{"compound": "hexagonal perovskite BaNiO3", "system": "Ti replacing Ni (Ti_Ni), sublattice concentration 1/6", "method": "r2SCAN meta-GGA", "substitution energy [eV]": -6.57}
{"compound": "CdGaSbTe", "space_group": "#160", "system": "Al replacing Ga (Al_Ga), sublattice concentration 1/7", "method": "DFT (PBEsol)", "substitution energy [eV]": -0.06}
{"compound": "Ga3AlSiO8", "space_group": "#8", "system": "F replacing O (F_O) (site 2 of 8), sublattice concentration 1/16", "method": "r2SCAN+D3(BJ)", "substitution energy [eV]": 2.05}
{"compound": "Hf3Si2", "space_group": "P4/mbm", "system": "Au substituting for Si, 1 in 12", "method": "r2SCAN meta-GGA", "substitution energy [eV]": 1.41}
{"compound": "PtTiNb2S8", "space_group": "#156", "system": "W replacing Nb (W_Nb) (site 2 of 2), sublattice concentration 1/8", "method": "rev-vdW-DF2", "remark": "doubtful: it includes the strain energy of another functional's geometry", "substitution energy [eV]": 1.62}
{"compound": "Sr2Pd4Zn5", "space_group": "#69", "system": "Mg replacing Zn (Mg_Zn) (site 3 of 3), sublattice concentration 1/15", "method": "PET-OMat-S (machine-learned potential)", "substitution energy [eV]": 0.20}
{"compound": "Ir", "system": "Pt at a substitutional site (Pt_Ir), sublattice concentration 1/27", "method": "DFT-LDA", "remark": "doubtful: it includes the strain energy of another functional's geometry", "substitution energy [eV]": 0.29}
{"compound": "Au2Cu", "space_group": "#139", "system": "Hg replacing Au (Hg_Au), sublattice concentration 1/18", "method": "AM05", "remark": "doubtful: it includes the strain energy of another functional's geometry", "substitution energy [eV]": -0.39}
{"compound": "Ca2LaNbO6", "space_group": "#7", "system": "Se replacing O (Se_O) (site 6 of 6), sublattice concentration 1/24", "method": "r2SCAN+rVV10", "substitution energy [eV]": 4.13}
{"compound": "Nb3Ir", "space_group": "#223", "system": "W replacing Ir (W_Ir), sublattice concentration 1/8", "method": "r2SCAN+SOC", "remark": "doubtful", "substitution energy [eV]": 1.87}
{"compound": "Ni5B3", "space_group": "#69", "system": "Au replacing Ni (Au_Ni) (4-fold site), sublattice concentration 1/20", "method": "PET-OMat-S (machine-learned potential)", "substitution energy [eV]": 2.75}
{"compound": "Ti3Se4", "space_group": "P63/m", "system": "Zr substituting for Ti, 1 in 12", "method": "HSE06 hybrid DFT", "remark": "doubtful: it includes the strain energy of another functional's geometry", "substitution energy [eV]": -0.35}
{"compound": "YInV2O8", "space_group": "#119", "system": "Ta replacing vanadium (Ta_V) (site 2 of 2), sublattice concentration 1/6", "method": "r2SCAN meta-GGA", "substitution energy [eV]": -0.59}
{"compound": "Cu2HgSnS2Se2", "space_group": "#5", "system": "P replacing S (P_S), sublattice concentration 1/8", "method": "HSE06 hybrid DFT", "substitution energy [eV]": 1.37}
{"compound": "SrNi3Al2", "space_group": "#191", "system": "Ge replacing Al (Ge_Al), sublattice concentration 1/12", "method": "OFR2", "remark": "doubtful: it includes the strain energy of another functional's geometry", "substitution energy [eV]": -0.10}
{"compound": "NbS2Br2", "system": "I substituting for Br in a sheet, 1 in 12", "method": "r2SCAN+D3(BJ)-ATM", "remark": "doubtful: it includes the strain energy of another functional's geometry", "substitution energy [eV]": 0.54}
{"compound": "orthorhombic perovskite KNbO3", "system": "Na replacing K (Na_K), sublattice concentration 1/6", "method": "PET-OMat-S (machine-learned potential)", "substitution energy [eV]": 0.22}
{"compound": "Hf2ZrRhAu2Al3", "space_group": "#38", "system": "Ti replacing Zr (Ti_Zr), sublattice concentration 1/4", "method": "DFT (PBEsol)", "substitution energy [eV]": 0.62}
{"compound": "rhombohedral BiFeO3", "space_group": "#161", "system": "Ga replacing Fe (Ga_Fe), sublattice concentration 1/8", "method": "N12", "remark": "doubtful: it includes the strain energy of another functional's geometry", "substitution energy [eV]": -1.78}
{"compound": "wurtzite-stannite MgCu2SiS4", "system": "Ir replacing Mg (Ir_Mg), sublattice concentration 1/4", "method": "optB86b-vdW", "remark": "doubtful: it includes the strain energy of another functional's geometry", "substitution energy [eV]": 4.70}
{"compound": "zinc blende HgSe", "system": "P replacing Hg (P_Hg), sublattice concentration 1/16", "method": "SevenNet-0 (machine-learned potential)", "substitution energy [eV]": 1.28}
{"compound": "Co2FeAl", "space_group": "Fm-3m", "system": "Cd substituting for Al, 1 in 8", "method": "r2SCAN+rVV10", "substitution energy [eV]": 2.87}
{"compound": "zinc blende Si0.5Ge0.5", "system": "Rh replacing Si (Rh_Si), sublattice concentration 1/16", "method": "r2SCAN meta-GGA", "substitution energy [eV]": 0.93}
{"compound": "Nb6RuIn", "space_group": "#200", "system": "Ir replacing Ru (Ir_Ru), sublattice concentration 1/4", "method": "DFT (PBEsol)", "substitution energy [eV]": -0.85}